First-principles data

the reaction Ti(CH3CH(CH2)CH3)I3* → TiI3* + CH3CH(CH2)CH3* on Al-terminated γ-TiAl(110) | r2SCAN+rVV10//rev-vdW-DF2 (remark: this method puts whole depositions too far uphill; the slab's lower magnetic state isn't used) | reaction energy E_rxn, non-interacting separate adsorbates: 0.10 eV
thermal ALD, film: NiSi, starting surface: NiSi(111), mixed Ni/Si termination, pulse sequence: NiCl2, SiH3CH3, doses: 10 Pa for 2 s then 100 Pa for 10 s, with 5 s purges | a mean-field microkinetic model on optB88-vdW//rev-vdW-DF2 (worse than guessing on published processes) (remark: this model missed its lab check; growth from the precursor alone may be false; saturation is unsure, as dense layers rebuild the surface; self-limited growth, off the film's composition, with solid C favoured) | net Ni atom uptake per ALD cycle at 200 °C: 1.4 atoms/nm² | net Si atom uptake per ALD cycle at 200 °C: 0.00 atoms/nm² | net Ni atom uptake per ALD cycle at 300 °C: 11 atoms/nm² | net Si atom uptake per ALD cycle at 300 °C: 0.074 atoms/nm² | net Ni atom uptake per ALD cycle at 400 °C: 11 atoms/nm² | net Si atom uptake per ALD cycle at 400 °C: 0.092 atoms/nm²
InGaZnO4 in the amorphous state, In atom (bonded to 6 O; to 5 O without the defect; 2.56 Å from the defect) at interstitial H (charge -1; as a hydroxyl; nearest metals Ga at 2.5 Å, In at 2.6 Å, Zn at 2.8 Å, Zn at 2.9 Å and In at 3.1 Å) | HSE06 on r2SCAN geometries (remark: such values missed their lab check, which had only other elements; a learned potential made the glass; it may ionize in a larger cell; metals trap two of the electrons, and in HSE06 such forms are almost never as stable as charge +1; the sign means little, as η is near 1) | indium-115 quadrupolar coupling C_Q: -74 MHz
4H-SiC in P63mc, As on C's site, 4H polytype, hexagonal (h) C site, charge +1 | HSE06 hybrid DFT | d(As–Si) for the 3 closest Si atoms: 2.17 angstrom | As–Si bond-stretching stiffness for each of the 3 Si atoms closest to As: 16.8 eV/Å² | As–Si distance (4th nearest Si atom): 2.20 angstrom | spring constant along the line from arsenic to the 4th closest silicon atom: 15.3 eV/Å²
the gas-phase dissociative ionization e⁻ + As(tBu)Cl2 → As(tBu)Cl + Cl⁺ + 2 e⁻ | CCSD(T)//ωB97X-D3(BJ) (remark: not checked against measurements) | thermodynamic threshold energy at 0 K: 16.23 eV
[Fe(NH2OH)(OH)(H2O)4]+ in aqueous media, octahedral, quintet, ligand bound by 1 amine N, protonated at O on N; ligand, in any protonation state: hydroxylamine | ωB97M-V/SMD//B3LYP-D4 with no outer waters | net atomic charge of iron from intrinsic atomic orbitals: 1.40 e | total IAO charge on coordinated NH2OH: -0.02 e | mean IAO partial charge on the H₂O ligands: 0.08 e | IAO charge on the hydroxide ligand: -0.69 e | maximum hydrogen IAO charge: 0.431 e | Fe spin population: 3.76
aqueous oxidation of the Si-Si bond of SiH2(OH)-SiH2BH3⁻ (a cluster model of boron-doped silicon) by peracetic acid, with 3 extra water molecules treated explicitly, 1 mol L⁻¹ etchant, oxidation via a multistep mechanism | LC-ωPBE-D3(BJ)/SMD//B3LYP-D4 (remark: this method missed its lab check) | ΔG of the reactant complex vs. separated reactants (25 °C): 20.7 kJ mol⁻¹ | ΔG of TS1 for Si-O bond formation at 25 °C with respect to the separate reactants: 100.4 kJ mol⁻¹ | ΔG(INT) vs. separated reactants (adduct, 25 °C): 45.3 kJ mol⁻¹ | Gibbs energy of the second transition state relative to the separated reactants (2 Si-O bonds form, Si-Si breaks and O-O breaks, 25 °C): 112.4 kJ/mol | Gibbs free energy of the product complex relative to the separated reactants at 25 °C: -507.3 kJ mol⁻¹
the gas-phase dissociation WCl(NH2)⁻ → WCl + NH2⁻ | ωB97M-V//ωB97X-D3(BJ) (remark: not checked against measurements) | energy change on dissociation at 0 K: 4.90 eV
Si(OEt)4 adsorbed on Ge(100)-(2×1), with one H on each dimer atom, coverage 0.78 × 10¹⁴ cm⁻², molecular state | HSE06-D3//r2SCAN+rVV10 (remark: not checked against measurements) | binding energy to the surface (negative if bound): -0.71 eV
hydrogen interstitial close to the amorphous SiO2/amorphous InGaZnO4 interface, depth of 5.3 Å in amorphous InGaZnO4 from interface 1, 1 O neighbor(s) in charge state +1, 1 Ga neighbor(s) in charge state -1, EF = E_VBM of a-InGaZnO4, referenced to molecular H2 | HSE06 hybrid DFT (remark: one site in one model; not checked against measurements) | formation energy (q = +1): -2.97 eV | formation energy (q = -1): 4.02 eV
H/Si(100)-(2×1) at 1 ML coverage (one H on each dimerized Si), band of the C-C stretch of CH3 bonded to C (mixed with the wag of CH2 bonded to C and Si; one mode per cell) at the reacting site after the step Si-H* + Si(nPr)(OMe)3 → Si-Si(nPr)(OMe)2* + MeOH, simulation cell of 1.2 nm² | rev-vdW-DF2 (remark: the product may have lower forms) | harmonic wavenumber: 1023 cm-1
Al2 Li1 Pt1 in Fm-3m, No. 225, at the r2SCAN equilibrium geometry | GGA-PBEsol | resistivity–mean free path product, constant-λ approximation: 10.7 ×10⁻¹⁶ Ω m²